{"formula": "InGaZnO₄ in the amorphous phase", "case": "Zn atom (bonded to 4 O; 3.98 Å from the defect) at an O vacancy holding two H (charge 0; as two H on metals; the missing O was bonded to 2 Ga and 1 Zn; nearest metals Ga at 1.7 Å, Ga at 1.9 Å, Zn at 2.0 Å, Zn at 3.8 Å and In at 3.9 Å)", "xc": "r2SCAN", "remark": "such values missed their lab check; a learned potential made the glass", "⁶⁷Zn NMR quadrupolar coupling parameter C_Q [MHz]": -12.0, "EFG asymmetry parameter η": 0.36}